{"compound": "SrIn6", "space_group": "No. 125", "method": "DFT (r2SCAN)", "remark": "metallic, and in good metals electrons carry most of the heat", "Pugh's ductility index (B/G)": 2.52, "speed of longitudinal sound waves [km s⁻¹]": 3.03, "shear-wave speed c_s [km s⁻¹]": 1.54, "average sound velocity [km s⁻¹]": 1.73, "θ_D [K]": 169, "minimum lattice thermal conductivity [W/mK]": 0.37}